Computed values

Formula, Symmetry, Case, Theory, Remark, Result
zinc cluster (n = 6) on a graphene support, -, no reaction with the surface, DFT-PBEsol, "the same calculation in r2SCAN+rVV10 missed its lab check; a larger cell may hold a lower, longer shape", energy difference between heaped or upright and flat-lying structures (former minus latter) -0.34 eV
Cu (copper), Fm-3m, "foreign Bi atom on the (111) crystal face, unreconstructed vicinal (332), close-packed B-type steps (triangular microfacet), terrace width 11.7 Å, one Bi per 7.6 Å of step length, Bi adatom at an hcp terrace site", DFT-PBEsol, -, height h above the ideal (unrelaxed) terrace 2.05 Å; closest Bi-Cu contact 2.58 Å
Ni(C2H4)Cl(a) → NiCl(a) + C2H4(a) at the Al-terminated Ni2Al3(10-11) surface, -, -, harmonic transition-state theory on rev-vdW-DF2, "this method missed its lab check on barriers; a bond is so stretched that an adsorbate may be little more than its pieces; the barrier may be too low, as DFT didn't follow the whole path", log10 of the forward rate constant in s⁻¹ at 200 °C 5.4; log10 of the forward rate constant in s⁻¹ at 300 °C 6.7; log10 of the forward rate constant in s⁻¹ at 400 °C 7.6
the reaction Mo(CO)5* → Mo(CO)4* + CO* on Mo/Si-terminated tetragonal MoSi2(110), -, -, harmonic transition-state theory on RPBE//rev-vdW-DF2, "a pose with a barely broken bond is lower; the barrier may be far too high, as the path may not begin at the reactant's lowest pose; no saddle, as the path falls straight to the products", log10 of the forward rate constant in s⁻¹ at 200 °C 13.0; log10 of the forward rate constant in s⁻¹ at 300 °C 13.1; log10 of the forward rate constant in s⁻¹ at 400 °C 13.1
bare MgO(100), -, "C atom (bonded to 2 H, N and C; one of 4 alike) of intact adsorbed SiH2(NEt2)2, coverage 0.57 per nm²", r2SCAN ΔSCF on r2SCAN+rVV10 geometries, not checked against measurements, "C 1s core-level shift (CLS) vs. gas-phase BDEAS C bonded to 2 H, N and C -1.22 eV; initial-state part of the C 1s shift (relative to C bonded to 2 H, N and C in gaseous SiH2(NEt2)2) -0.28 eV; final-state (screening) part of the C 1s shift (relative to C bonded to 2 H, N and C in gaseous SiH2(NEt2)2) -0.94 eV"
the reaction N2H4* → 2 NH2* on Mo(110) precovered with 1.1 C6H6 per nm², -, 1.75 nm² cell, optB88-vdW//rev-vdW-DF2, the same calculation in rev-vdW-DF2 missed its lab check on clean surfaces' barriers; any barrier to entering the layer is left out, saddle-point energy with respect to the gaseous reactant -1.13 eV
insertion channel of the gas-phase GeH2 + RhH(CO)4 reaction leading to Rh(GeH3)(CO)4, -, -, ωB97X-D3(BJ), -, distance in the product between the formerly bonded Rh and H atoms 3.34 Å; residual Rh···H Mayer bond order in the product after cleavage of that bond 0.00; newly formed Rh–Ge bond distance in the product 2.47 Å; Mayer bond order (MBO) of the newly formed Rh–Ge bond in the product 0.74; newly formed Ge–H bond distance in the product 1.54 Å; Mayer bond order (MBO) of the newly formed Ge–H bond in the product 0.94
3C-silicon carbide, -, "substitutional Mn impurity at the Si site, 3C polytype, charge 0, spin 3/2, about Cs symmetry, nucleus: C with 3 Si at 1.87 to 1.89 Å and 1 Mn at 1.97 Å, 1.97 Å from the atom with the most spin, mean of 2 alike", PBEsol on HSE06 geometries, -, "¹³C Fermi contact term a -11.4 MHz; dipolar part of the ¹³C hyperfine interaction, (A∥ − A_iso)/2 -1.59 MHz; integrated spin magnetization in the atom's Voronoi volume -0.045 electrons"